Calculated properties

At the HSE06 on r2SCAN geometries level, an O atom (bonded to 3 In and 1 Ga at 2.03 to 2.21 Å) in amorphous indium gallium oxide with an atomic In:Ga ratio of 3:1 (defect-free, melt-quenched sample 8) (remark: such values missed their lab check; a learned potential made the glass) shows a NQCC C_Q for ¹⁷O of 2.35 MHz.

At the r2SCAN on r2SCAN+rVV10 geometries level, one He atom in amorphous phase of Hf$_{2}$Si$_{2}$O$_{5}$N$_{2}$ (lowest-energy solute site in one amorphous cell, centred 2.97 Å from the nearest atom of the solute-free host, minimum solute–host separation r(He–O) = 2.98 Å) (remark: not checked against measurements; a learned potential made the glass) shows a gas insertion energy E$_{ins}$ (w.r.t. the free gas, negative for binding) of 0.00 eV.

At the optB88-vdW on rev-vdW-DF2 geometries level, an ordered monolayer of the sulfonic acid C12H26O3S (R-SO3H → RSO3* + H*, R = dodecyl, H* on a surface anion) on clean MgO(100) (3.79 molecules per square nanometre, with 1 in the computational cell) (remark: this kind of calculation missed its lab check; such changes were mostly too negative) shows a vacuum level shift ΔE$_{vac}$ on coating, excluding band bending of 0.82 eV.

At the r2SCAN level, an O atom (bonded to 3 Ga at 1.82 to 1.96 Å) in amorphous gallium zinc oxide with an atomic Ga:Zn ratio of 5:1 (defect-free, melt-quenched sample 4) (remark: such values missed their lab check; a learned potential made the glass) shows a NQCC C_Q for ¹⁷O of 6.06 MHz and an electric-field-gradient (EFG) asymmetry η of 0.36.

At the rev-vdW-DF2 level, the band of the bend of CH bonded to two C and Hf (mixed with the C-C stretch of CH bonded to two C and Hf; the 2nd highest in wavenumber of 4 such; 6 modes per cell) at the reacting site after the step O-H* + Hf(MeCp)2Me(OMe) → O-Hf(MeCp)2Me* + MeOH on OH-terminated α-cristobalite SiO$_{2}$(101) with 4.9 single Si-OH groups per nm² (cell covering 1.6 square nanometres) (remark: such values missed their lab check in r2SCAN+rVV10; the product may have lower forms) shows a mean harmonic wavenumber weighted by IR intensity of 1042 cm^-1.

According to r2SCAN on HSE06 geometries, the N self-interstitial adjacent to substitutional Fe on the Ga site in alpha-gallium nitride (charge +1, spin 5/2, about C1 symmetry, nucleus: N with 1 N at 1.25 Å, 1 Fe at 1.90 Å and 1 Ga at 1.91 Å, part of the defect, 1.9 Å from the atom with the most spin) (remark: a state with opposed spins is lower; not HSE06's ground state; in a test radical the isotropic part was over 25% off the all-electron value) has an isotropic ¹⁴N hfcc of 8.93 MHz and an axial part b of the ¹⁴N hyperfine interaction (A∥ = a$_{iso}$ + 2b) of 6.68 MHz.

At the LAK + Landauer transport level, Cu substituting for Al at the Σ11 (113)[1-10] symmetric tilt grain boundary of L1₂ Al$_{3}$Sc (1.81 solutes per nm² of boundary) (remark: the same calculation in r2SCAN missed its lab check on pure metals' clean boundaries; the solute hardly binds there; the solute's site lies off the boundary plane; may not be converged) shows an impurity-induced excess boundary resistance (resistance × area) of 0.14 fΩ m², an areal resistance of 1.92 fΩ m², a mean electron reflectance of 52.3 % and a G/A (Landauer) of 0.2723 ×10¹⁵ S/m².

According to HSE06 on r2SCAN+rVV10 geometries, a parallel bilayer of GaSe-type InS on SnSe2 in AbC AbbA stacking (sites lettered from the bottom, anions in capitals, strained to a common lattice) (remark: not checked against measurements) has a VB maximum at 0.25 of the Γ-to-M segment (upper vacuum level set to zero) of -6.593 eV, a fraction of the VBM state localized on layer 1 from the bottom of 100 %, a fraction of the VBM state localized on layer 2 from the bottom of 0.00 %, a vacuum-aligned CBM at M (top-side vacuum reference) of -5.098 eV, a proportion of the conduction-band-edge state localised in layer 1 from the bottom of 97 % and a proportion of the conduction-band-edge state localised in layer 2 from the bottom of 3 %.

According to ωB97X-D3(BJ), the saddle point for the gas-phase SiI$_{3}$CH$_{3}$ + HI → SiI$_{4}$ + CH$_{4}$ protonolysis reaction (reaction path with 2S+1 = 1) has an interatomic distance R(H-C) of the incipient bond of 1.25 angstrom and a Mayer bond order between the bond-forming H and C atoms of 0.47.

According to TASK, a Se vacancy with added 2 F near the interface of amorphous Al2O3 on monolayer WSe2 (1.6 Å into the monolayer WSe2 from interface 1) (remark: one site in one model; one charge is only metastable; the passivant doesn't stay bonded at the defect; the same calculation in HSE06 missed its lab check) has an ε(-2/-3) − E$_{VBM}$ (monolayer WSe$_{2}$) of 1.51 eV.

At the LAK on r2SCAN geometries level, an H atom (of a hydroxyl; nearest O at 0.980 and 1.84 Å; its O has In at 2.18 Å (which has 4 O), In at 2.23 Å (6 O), In at 2.32 Å (7 O)) at interstitial H (charge -1; as a hydroxyl; nearest metals In at 2.6 Å, In at 2.8 Å, In at 2.8 Å, In at 2.8 Å and Ga at 2.8 Å) in amorphous indium gallium oxide with an atomic In:Ga ratio of 2:1 (remark: such values missed their lab check, which had only other elements; a learned potential made the glass; metals trap two of the electrons, and in HSE06 such forms are almost never as stable as charge +1; includes a lasting rearrangement of the glass) shows a ²H NMR quadrupolar coupling parameter C_Q of 0.243 MHz and an electric-field-gradient (EFG) asymmetry η of 0.05.

According to HSE06-D3//r2SCAN+rVV10, Ti(NMe2)4 adsorbed on hydroxylated rutile SnO2(110), with 4.7 terminal OH and 4.7 bridging OH per nm² (coverage 0.78 per nm², reacted: TiC8H25N4 (with H from the surface, on O)) (remark: not checked against measurements; depends on the slab's thickness; other products may be lower) has an adsorption energy of the reacted state relative to the gas-phase molecule (negative if exothermic) of -1.73 eV.

According to RPBE, a Ga dangling bond (backed by three N) near the interface of SiO2 on the polar faces of Al0.25Ga0.75N (0.6 Å into the Al0.25Ga0.75N from interface 1, the metal face, (0001), of Al0.25Ga0.75N against SiO2, total charge 0, reaction: among the atoms of Ga-H + NH3, a step that breaks Ga-H, Ga-O and N-H and forms Al-N, Al-H, Ga-O and H-H) (remark: one path at one site in one model; a more direct path may be much lower; the H2 is bound to the site; not checked against measurements) has a transition-state energy E$_{TS}$ referenced to the isolated neutral passivated dangling bond and NH$_{3}$(g) of 1.19 eV.

According to DD-PBE0 on HSE06 geometries, a Li interstitial adjacent to substitutional N on the O site in monoclinic hafnia [P2$_{1}$/c, No. 14] (charge -1, spin 1/2, on the O site with 4 Hf at a mean 2.20 Å, about C1 symmetry, nucleus: Hf with 7 O at 2.05 to 2.24 Å, 3.41 Å from the atom with the most spin) (remark: hardly checked against measurements for such a metal; this charge is never the stable one; the orbital term is left out, and may be large; the isotropic part lacks core polarization) has a ¹⁷⁷Hf isotropic hyperfine parameter a$_{iso}$ of 23.8 MHz and an axial part (A∥ − A$_{iso}$)/2 of the ¹⁷⁷Hf hyperfine tensor of -1.02 MHz.

At the HSE06 on r2SCAN geometries level, interstitial C at the C core of the Lomer edge dislocation in silicon carbide [F-43m, No. 216] (Burgers vector 1/2⟨110⟩, line along ⟨110⟩, glide plane (001), core structure: 5/7 ring, one defect per 12.3 Å of line) (remark: the same calculation in r2SCAN missed its lab check in Si; may be much too strong, as the cell's other dislocations add to the shear; the crystal between the cell's cores is strongly sheared) shows an E$_{b}$ to the dislocation (E$_{b}$ > 0 attractive), E$_{F}$ − E$_{VBM}$ = 0.34 eV of 2.78 eV and an E$_{b}$ to the dislocation (E$_{b}$ > 0 attractive), E$_{F}$ − E$_{VBM}$ = 2.18 eV of 3.35 eV.

According to r2SCAN, a N interstitial adjacent to a substitutional C impurity in diamond cubic silicon [Fd-3m, No. 227] (M$_{tot}$ = 0 μ_B at q = +1, M$_{tot}$ = 1 μ_B at q = 0) has a generalized coordinate change ΔQ, charge states +1/0 of 1.74 amu^½ Å and a largest shift in atomic position between the relaxed +1 and 0 charge states of 0.30 angstrom.

According to RPBE ΔSCF on r2SCAN+rVV10 geometries, a surface Cu atom (bonded to 9 Cu, and to N of the adsorbate; 0.2 Å above the adsorbate-free surface's top heavy atom; one of 3 alike) beside reacted Sn(NMe2)4 (split into C6H18N3Sn (on Cu) and C2H6N (on Cu)) on bare Cu(111) surface (adsorption density 0.67 nm⁻²) (remark: its lab check passed, but had no case like this; other products may be lower) has a Cu 2p3/2 core-level binding energy (CLBE, Fermi-level reference, aligned to one measured peak) of 932.48 eV and a copper 2p3/2 core-electron binding energy shift (ΔCEBE) from the same level in the substrate of -0.33 eV.

At the PBEsol ΔSCF on r2SCAN+rVV10 geometries level, a Cl atom (bonded to W, and to 2 Rh of the surface; one of 2 alike) of intact adsorbed WCl5 on bare Rh(111) surface (adsorption density 1.01 nm⁻²) (remark: its lab check passed, but had no case like this; includes a rearrangement of the slab; may be in another magnetic state; at best metastable, as a reacted form is lower) shows a Cl 2p3/2 core-level binding energy (CLBE, Fermi-level reference, aligned to one measured peak) of 198.80 eV.

According to HSE06-D3(BJ)//r2SCAN+rVV10, the reaction AsH3(g) + Cl* → AsH2* + HCl(g) (exchange with a surface group; the molecule's H atom bonds to the surface group's Cl atom, and the rest of the molecule stays on the surface) at a surface Al atom on (110) surface of AlAs, otherwise clean (H* on a neighboring As, 1.36 nm² periodic cell) (remark: its k-points omit Γ, so the gap may be too wide; the saddle may be that of another motion) has a calculated energy gap of the thin slab including surface states at the reaction's saddle point of 2.26 eV.

At the RPBE//rev-vdW-DF2 level, MoI$_{4}$ adsorbed on Cl-precovered (7.4 nm⁻²) Si-terminated Mo$_{3}$Si(110) (1.35 nm² of surface per periodic cell) (remark: the same calculation in rev-vdW-DF2 missed its lab check on clean surfaces; the layer rearranges into a higher form than its reference, and a lower one may exist) shows a surface binding energy of the adsorbate, E$_{b}$ (negative if bound) of 0.60 eV.

According to harmonic transition-state theory on RPBE//rev-vdW-DF2, the reaction Cu(P(CH3)3)(Cp)* → Cu(P(CH3)3)* + (Cp)* on Al/Cu-terminated θ-CuAl2(101) (remark: a bond is so stretched that an adsorbate may be little more than its pieces; the saddle has no imaginary mode on a rigid slab) has a 200 °C forward rate constant, log10(k/s⁻¹) of 11.3, a 300 °C forward rate constant, log10(k/s⁻¹) of 11.5 and a 400 °C forward rate constant, log10(k/s⁻¹) of 11.6.

According to HSE06, an O vacancy defect adjacent to substitutional Y on the Zr site in ordered Hf$_{0.5}$Zr$_{0.5}$O$_{2}$ [Pc, No. 7] (polar orthorhombic phase, Hf and Zr in alternate (001) planes, charge 0, spin 1/2, on the O site with 1 Hf and 2 Zr at a mean 2.11 Å, about C1 symmetry, nucleus: O with 2 Zr at 2.10 to 2.36 Å and 2 Hf at 2.17 to 2.20 Å, 2.2 Å from the atom with the most spin) has a principal component of A(¹⁷O) with the smallest absolute value of -8.19 MHz, an intermediate-magnitude principal value of the ¹⁷O hyperfine tensor of -8.38 MHz, a ¹⁷O principal hyperfine coupling constant (largest in magnitude) of -22.4 MHz and a core correction A$_{1c}$ to the ¹⁷O Fermi-contact hyperfine coupling of 3.04 MHz.

At the DD-PBE0 on HSE06 geometries level, substitutional Tc on the Ti site in tetragonal STO (charge +2, spin 1/2, about C1 symmetry, nucleus: O with 1 Tc at 1.88 Å, 1 Ti at 2.10 Å and 2 Sr at 2.75 to 2.76 Å, 1.88 Å from the atom with the most spin) (remark: some of the distortion may be the host's own; the sign means little, as η is near 1) shows an electric quadrupole interaction constant eQV_zz/h of O-17 of -2.68 MHz.

According to r2SCAN, an O atom (bonded to 1 In and 2 Ga; 3.73 Å from the defect) at interstitial H (charge -1; as a hydroxyl; nearest metals Ga at 2.4 Å, Ga at 2.5 Å, Ga at 2.8 Å, In at 2.9 Å and In at 3.2 Å) in amorphous indium gallium oxide with an atomic In:Ga ratio of 1:2 (remark: not checked against measurements; a learned potential made the glass; metals trap two of the electrons, and in HSE06 such forms are almost never as stable as charge +1; includes a lasting rearrangement of the glass; without the cell's charged background, about 0.2 eV higher per unit of positive charge; with the core hole its sign may differ) has an initial-state O 1s core-level binding energy shift relative to the O average in the defect-free film of -0.43 eV and an initial-state O 1s core-level binding energy shift relative to the same atom in the defect-free structure of -0.04 eV.